Within DFT (r2SCAN), Cu6GeSi [P4/mmm] is found to have a rigidity modulus of 57.4 GPa, a modulus of elasticity of 153 GPa, a lateral contraction ratio ν of 0.33, a density of 8.33 g cm⁻³, a K of 152 GPa and a universal anisotropy factor AU of 0.33. Within r2SCAN+U, Fe3O10P2 [No. 14] is found to have a mean atoms-in-molecules (AIM) basin volume for Fe of 7.6 Å³, a mean atoms-in-molecules (AIM) basin volume for P of 2.7 Å³ and a mean atoms-in-molecules (AIM) basin volume for O of 14.4 Å³. NaS4YZr [No. 10] was studied in DFT (r2SCAN), where its conduction-band effective mass along b equals 0.34 m0, its electron effective mass along a direction 4° from [101] equals 1.0 m0 and its [10−1]-direction electron mass equals 5.6 m0. Within r2SCAN+rVV10, C13H19NO4S [No. 4] is found to have an absolute value of the nuclear quadrupole coupling constant of sulfur of 7.75 MHz and a highest S NQR frequency of 4.00 MHz. Within DFT (r2SCAN), HfZrAgAu [P4mm] (remark: metallic, and in good metals electrons carry most of the heat) is found to have an electronic thermal conductivity from the Wiedemann–Franz law at 300 K of 41 W/m·K, a Pugh's ratio B/G of 2.28, a longitudinal sound velocity of 4.16 km s⁻¹, a speed of sound (transverse waves) of 2.19 km s⁻¹, an average elastic wave velocity vm of 2.45 km s⁻¹, a Debye temperature TD of 271 K and a minimal lattice thermal conductivity (k_min) of 0.65 W/m·K. GaLa2Ni4Sn3 [No. 115] was studied in DFT (r2SCAN), where its bulk resistivity times mean free path along the axis where the product is largest equals 25.7 ×10⁻¹⁶ Ω m². Ba2LaAg2TaO8 [P4/mmm] was studied in DFT (r2SCAN), where its Drude plasma frequency equals 3.20 eV, its square root of the mean-square Fermi velocity equals 7.35 ×10⁵ m/s, its figure of merit ρ0λ equals 38.3 ×10⁻¹⁶ Ω m², its min. plasma freq. equals 0.48 eV, its largest principal value of ωp equals 3.91 eV and its ρ × λ (best axis) equals 26.0 ×10⁻¹⁶ Ω m². C3Co3Cr4Y2 [No. 15] was studied in DFT (r2SCAN), where its Drude plasma frequency equals 2.12 eV, its square root of the mean-square Fermi velocity equals 1.99 ×10⁵ m/s, its figure of merit ρ0λ equals 23.7 ×10⁻¹⁶ Ω m², its min. plasma freq. equals 1.55 eV, its largest principal value of ωp equals 2.50 eV and its ρ × λ (best axis) equals 17.6 ×10⁻¹⁶ Ω m². SrRhP [P213] was studied in DFT (r2SCAN), where its Bader partial charge averaged over Sr sites equals 1.38 e, its Bader partial charge averaged over Rh sites equals -0.70 e and its Bader partial charge averaged over P sites equals -0.69 e. thiospinel Ni2CoS4 [Fd-3m] was studied in DFT (r2SCAN), where its Drude plasma frequency equals 2.69 eV, its square root of the mean-square Fermi velocity equals 3.27 ×10⁵ m/s, its figure of merit ρ0λ equals 23.8 ×10⁻¹⁶ Ω m² and its transport spin polarization Pt equals -60 %. Within DFT (r2SCAN), C2GaNb3 [No. 194] is found to have a K0 of 219 GPa. Within DFT (r2SCAN), F5Na2Sc [No. 63] is found to have an electric field gradient Vzz at Na of 0.57 ×10²¹ V/m², an EFG asymmetry (Na) of 0.37, an absolute value of the nuclear quadrupole coupling constant of sodium of 1.43 MHz, a highest Na NQR frequency of 0.733 MHz, an electric field gradient Vzz at Sc of 3.81 ×10²¹ V/m² and an EFG asymmetry (Sc) of 0.64. Ba2GaIr2Mg [No. 72] was studied in DFT (r2SCAN), where its reflectance at 450 nm equals 55 %, its reflectance at 550 nm equals 52 %, its reflectance at 633 nm equals 53 % and its reflectance at 650 nm equals 54 %. Within r2SCAN+rVV10, GeRbSe4Sm [No. 19] is found to have a Bader partial charge averaged over Rb sites of 0.84 e, a Bader partial charge averaged over Sm sites of 1.89 e, a Bader partial charge averaged over Ge sites of 1.01 e and a Bader partial charge averaged over Se sites of -0.94 e. Al2NbRh [No. 123] was studied in DFT (r2SCAN), where its nearest-neighbour Rh–Al distance equals 2.56 Å and its nearest-neighbour Nb–Al distance equals 2.86 Å. Within DFT (r2SCAN), BaLaNi4Si2 [P-6m2] is found to have a dip position in the reflection spectrum of 490 nm and a R_min at the reflectivity dip of 44 %.